Simulation summary

When YCuF₂Cl₂ (P4mm, no. 99) is calculated with PBE+D3(BJ), the crystal density is 4.088 g/cm^3, the nearest-neighbor distance averaged over all atoms is 2.303 Å, the unit cell dimension a is 3.735 Å, the lattice parameter c is 7.610 Å and the average distance from the Y site to its 4 nearest neighbors is 2.126 Å.

When CdZnS2 (P3m1) is calculated with PBEsol, the V/N is 22.0 A^3/atom.

We ran LDA on rutile HfO₂ (-0.8% (001) biaxial strain) and found that its calculated bandgap is 4.02 eV. As measured, unstrained HfO2 (phase not stated) has a band gap of 5.8 eV.

When RhCo₆Ni₅ intermetallic (P3m1, no. 156) is calculated with PET-OMat-S (machine-learned potential), the polycrystalline shear modulus in the Voigt-Reuss-Hill approximation is 91.03 GPa, the E_VRH is 235.9 GPa, the C11 is 330.5 GPa, the C12 is 136.4 GPa, the C13 is 109.6 GPa and the C33 is 358.0 GPa.

We ran PW91 on Cd₂Hg₂STe₃ (Pm, no. 6) and found that its min. optical phonon freq. at Γ (imag. as negative) is 19.67 1/cm.

We ran PBEsol on Mg₂AgCd intermetallic (Fm-3m, no. 225) (uniaxial strain ε = -2% along [111]) and found that its unit cell dimension a is 6.677 Å, its crystal density is 6.003 g/cm^3, its nearest-neighbor distance averaged over all atoms is 2.842 Å, its minimum first-shell coordination distance d_min of Cd is 2.851 Å, its d_max from Cd to its first coordination shell is 2.904 Å and its average strain perpendicular to the loading direction is 0.358 %.

When PbSi₃C₂Ge₂ (P3m1, no. 156) is calculated with SCAN (remark: doubtful), the density of states N(E) averaged over approximately EF ± 0.2 eV is 0.151 states/eV per atom.

When SnGeBi2Sb2Se8 (P2) is calculated with r2SCAN, the calculated bandgap is 0.00 eV.

When ZrO2 (Pca21) (-1.6% uniaxial strain along [001]) is calculated with PBE, the min. optical phonon freq. at Γ (imag. as negative) is 120.1 1/cm, the relative permittivity εr (electronic contribution, averaged over directions) is 5.463 and the orientationally averaged refractive index in the long-wavelength limit is 2.337. When unstrained ZrO2 (phase not stated) is measured, the electronic permittivity is 4.8 (from refractive index squared) and the refractive index is 2.05 (at 525 nm, approximate, for 500-550 nm).

When a sheet of GeS (lattice parameters set to GeSe values) is calculated with PBE, the VBM depth below vacuum is 5.24 eV.

We ran HSE06@PBE on ordered Mg₀.₅Zn₀.₅Se (R3m, no. 160) and found that its calculated bandgap is 2.47 eV.

When RbAu intermetallic (Pm-3m, no. 221) (lattice parameters set to CsAu values) is calculated with r2SCAN, the Poisson's ratio (Voigt–Reuss–Hill average) is 0.192, the polycrystalline longitudinal elastic wave velocity vl is 1.643 km s⁻¹, the isotropic aggregate VS is 1.014 km s⁻¹ and the θD from the mean sound velocity is 98.07 K.

We ran LDA on lead tin titanium oxide (Pb₂SnTiO₆) (Fm-3m, no. 225) and found that its harmonic average of the effective mass of holes over crystal directions is 0.498 m₀ and its ΔE (vs. P4mm phase) is 16.67 meV atom⁻¹.

We ran PBE on Ni₃Al₂ intermetallic (P4/mmm, no. 123) (+1.5% (001) biaxial strain) and found that its net spin moment is 0.02 μB/atom.

When lanthanum ruthenium aluminum oxide (La₂RuAlO₆) (P4/mmm, no. 123) (under 1.5 GPa pressure) is calculated with PBEsol (remark: doubtful), the net spin moment is 0.02 μB/atom.

We ran PBEsol on ordered Sc₀.₅Ga₀.₅N (P3m1, no. 156) (+4.5% (11-20) biaxial strain) (remark: doubtful) and found that its harmonic average of the effective mass of holes over crystal directions is 0.873 m₀.